Q: What does LDA give for the (11-20) surface of In2PAs (R-3m) (7.8 Å film) (remark: doubtful: the k-mesh, or the interpolation on it, may be too coarse)?
A: The density of states within about 0.2 eV of the Fermi energy is 0.459 states/eV per atom.

Task: estimate the PBEsol result for Bi3SSe2(11-20) surface (P-3m1) (6.8 Å thick film) (remark: doubtful).
Answer: density of states within about 0.2 eV of the Fermi energy 0.568 states/eV per atom

Task: estimate the optB88-vdW result for GePb(110) surface (F-43m) (11.4 Å thick film) (remark: doubtful).
Answer: density of states within about 0.2 eV of the Fermi energy 0.262 states/eV per atom

Q: What does PBEsol give for ordered Zr0.5Ti0.5Si(010) surface (P21/m) (7.4 Å thick film)?
A: The density of states within about 0.2 eV of the Fermi energy is 0.588 states/eV per atom.

Task: estimate the r2SCAN result for C2TaV (P4/mmm).
Answer: density of states within about 0.2 eV of the Fermi energy 0.474 states/eV per atom and average electron speed at the Fermi level 5.518 10⁵ m/s

Task: estimate the PBE result for a (0001)-cut slab of ordered Mg0.75Cd0.25 (~10 Å thick, outermost Cd replaced by Pd) (remark: doubtful).
Answer: density of states within about 0.2 eV of the Fermi energy 0.480 states/eV per atom

Task: estimate the PBEsol result for the (11-20) surface of Si2CGe (P3m1) (5.2 Å film).
Answer: density of states within about 0.2 eV of the Fermi energy 0.503 states/eV per atom

Q: What does PW91 give for ordered Zr0.5Hf0.5N (P4/mmm)?
A: The density of states within about 0.2 eV of the Fermi energy is 0.301 states/eV per atom and the average electron speed at the Fermi level is 10.44 10⁵ m/s.

Q: What does PBE give for the (100) surface of Ni2GeSi (Pmn21) (6.8 Å film)?
A: The density of states within about 0.2 eV of the Fermi energy is 0.449 states/eV per atom.

Q: What does r2SCAN give for BiLa4Sb(100) surface (I4mm) (9.4 Å thick film)?
A: The density of states within about 0.2 eV of the Fermi energy is 1.286 states/eV per atom.

Q: What does PBE give for ordered MoAs0.5P0.5 (Pmc21)?
A: The density of states within about 0.2 eV of the Fermi energy is 0.593 states/eV per atom.

Task: estimate the PBEsol result for FeMnO2(001) surface (I41/amd) (4.5 Å thick film).
Answer: density of states within about 0.2 eV of the Fermi energy 0.493 states/eV per atom, electron spin polarization in an energy window around E_F -65.06 % and largest on-site spin moment 4.629 Bohr magnetons

Task: estimate the PBEsol result for Cu3Au-type MnNi3(111) surface (8.1 Å thick film).
Answer: density of states within about 0.2 eV of the Fermi energy 1.161 states/eV per atom, electron spin polarization in an energy window around E_F -19.39 % and largest on-site spin moment 3.420 Bohr magnetons

Task: estimate the revPBE result for 1T-nickel ditelluride.
Answer: density of states within about 0.2 eV of the Fermi energy 0.532 states/eV per atom and average electron speed at the Fermi level 5.948 10⁵ m/s

Q: What does PBEsol give for Al3Zn2(001) surface (C2/m) (11.9 Å thick film)?
A: The density of states within about 0.2 eV of the Fermi energy is 0.381 states/eV per atom.

Q: What does LDA give for a (001)-cut slab of HfNi (≈8-Å-thick layer)?
A: The density of states within about 0.2 eV of the Fermi energy is 0.849 states/eV per atom.

Q: What does r2SCAN give for Hf2TaC3 (Immm)?
A: The density of states within about 0.2 eV of the Fermi energy is 0.207 states/eV per atom.

Task: estimate the PBEsol result for Mo5Ti (P2/m).
Answer: density of states within about 0.2 eV of the Fermi energy 0.604 states/eV per atom

Q: What does RPBE give for the (110) surface of β-Sn (I41/amd) (16.5 Å film) (remark: doubtful: the k-mesh, or the interpolation on it, may be too coarse)?
A: The density of states within about 0.2 eV of the Fermi energy is 0.621 states/eV per atom.

Q: What does PBEsol give for CoFe2Ni(110) surface (Pmmm) (8.2 Å thick film)?
A: The density of states within about 0.2 eV of the Fermi energy is 1.176 states/eV per atom, the electron spin polarization in an energy window around E_F is -68.28 % and the largest on-site spin moment is 2.840 Bohr magnetons.

Q: What does revPBE give for a (10-10)-cut slab of PtSb (~11 Å thick, outermost Sb replaced by Pb)?
A: The density of states within about 0.2 eV of the Fermi energy is 0.496 states/eV per atom.

Task: estimate the PBE result for Ge2PbSi(100) surface (Pmn21) (6.3 Å thick film) (remark: doubtful).
Answer: density of states within about 0.2 eV of the Fermi energy 0.259 states/eV per atom

Q: What does PBEsol give for a (100)-cut slab of titanium monosilicide (~10 Å thick, outermost Si replaced by Al)?
A: The density of states within about 0.2 eV of the Fermi energy is 0.695 states/eV per atom.

Task: estimate the PBEsol result for C2NbSi(10-10) surface (P63mc) (8.2 Å thick film).
Answer: density of states within about 0.2 eV of the Fermi energy 0.274 states/eV per atom

Q: What does LDA give for CuO2Sn (P4mm)?
A: The density of states within about 0.2 eV of the Fermi energy is 0.481 states/eV per atom and the average electron speed at the Fermi level is 3.131 10⁵ m/s.

Task: estimate the PBEsol result for Ge2Si2VW (Cmmm).
Answer: density of states within about 0.2 eV of the Fermi energy 0.355 states/eV per atom

Task: estimate the PBEsol result for TiNbSi2 (Immm).
Answer: density of states within about 0.2 eV of the Fermi energy 0.485 states/eV per atom and average electron speed at the Fermi level 5.442 10⁵ m/s

Q: What does PBEsol give for CoCu3(11-20) surface (R-3m) (3.7 Å thick film)?
A: The density of states within about 0.2 eV of the Fermi energy is 0.634 states/eV per atom, the electron spin polarization in an energy window around E_F is -52.60 % and the largest on-site spin moment is 1.828 Bohr magnetons.

Task: estimate the PBEsol result for ditungsten boride (I4/mcm).
Answer: density of states within about 0.2 eV of the Fermi energy 0.583 states/eV per atom

Task: estimate the PBE result for the (110) surface of HfZr2N3 (I4/mmm) (4.6 Å film).
Answer: density of states within about 0.2 eV of the Fermi energy 0.470 states/eV per atom

Q: What does PBEsol give for the (110) surface of ThSi2-type BaGe2 (I41/amd) (8.3 Å film)?
A: The density of states within about 0.2 eV of the Fermi energy is 0.428 states/eV per atom.

Q: What does LDA give for ordered Hf0.25Zr0.75(0001) surface (P63/mmc) (10.2 Å thick film)?
A: The density of states within about 0.2 eV of the Fermi energy is 1.460 states/eV per atom.